crystal & case & functional & result \\
\hline
gas-phase proton-transfer reaction Ni(CH$_2$CHCH$_2$)$_2$ + HBr → Ni(CH$_2$CHCH$_2$)Br + CH$_3$CHCH$_2$ & - & ωB97X-D3(BJ) & internuclear separation of the reacting Ni–C bond in the first reactant 1.97 Å; Ni–C Mayer bond order in the first reactant (reacting bond) 1.75; q(Ni) (Hirshfeld, reactant 1) 0.10 e; second reactant's reacting H–Br bond length 1.42 Å; MBO of the reacting H–Br bond in reactant 2 0.99 \\
transition state of the gas-phase ligand exchange Ni(CH2CHCH2)Cp + SiH2I2 → NiCpI + SiH2ICH2CHCH2 & singlet pathway, elementary step 1 of 2 & ωB97X-D3(BJ) & scissile Ni–C bond distance 1.94 Å; MBO(Ni–C) for the bond broken during the reaction 1.01; scissile Si–I bond distance 2.51 Å; MBO(Si–I) for the bond broken during the reaction 0.88; r_Ni–I (bond formed during the reaction) 2.48 Å; bond order (Mayer) of the Ni–I bond formed on going from reactants to products 0.62 \\
the transition state of the gas-phase silylation Ni(CH2CHCH2)Cp + SiHCl3 → Ni(SiCl3)Cp + CH3CHCH2 & singlet path & ωB97X-D3(BJ) & breaking Ni–C bond length 1.98 Å; Mayer bond order (MBO) of the Ni–C bond being broken 0.85; breaking H–Si bond length 2.27 Å; Mayer bond order (MBO) of the H–Si bond being broken 0.12; forming Ni–Si bond length 2.16 Å; MBO of the forming Ni–Si bond 0.84 \\